First-principles data

With r2SCAN+U+rVV10, we obtain for MnTlBr6 in No. 12 a hole density of states mass of 4.5 m_e, an effective density of valence states at 300 K of 2.4e+20 per cm³ and a distance to the next valence band of its spin of 0.01 eV.

With r2SCAN+rVV10, we obtain for MgCa5Cl12 in No. 12 a hole density of states mass of 2.1 m_e, an effective density of valence states at 300 K of 7.5e+19 per cm³ and a distance to the next valence band of 0.35 eV.